First-principles data

intermetallic Ca2Ag5Zn5 (Pmmm), neutral Ca-site vacancy (next to 6 Ag and 12 Zn), 24 atoms per supercell / PBEsol / electronic density of states near the Fermi level (within about 0.4 eV): 0.422 states/eV per atom
ordered Ta0.2Nb0.8 (I4/m), Sc-on-Ta substitution, on 1 of 5 sublattice sites / PBEsol / electronic density of states near the Fermi level (within about 0.4 eV): 1.378 states/eV per atom
lanthanum molybdenum oxide (La2Mo2O7) (I41/amd), Se-on-O substitution (next to 2 Mo), on 1 of 28 sublattice sites / PBEsol / electronic density of states near the Fermi level (within about 0.4 eV): 0.337 states/eV per atom / spin polarization near E_F: 56.70 % / net spin magnetization integrated over the cell: 15.95 μ_B / largest single-site spin moment (m_max): 1.300 μ_B
intermetallic SrCa2Pd2 (P4/mbm), neutral Ca-site vacancy, 30 atoms per supercell / PBEsol / electronic density of states near the Fermi level (within about 0.4 eV): 0.466 states/eV per atom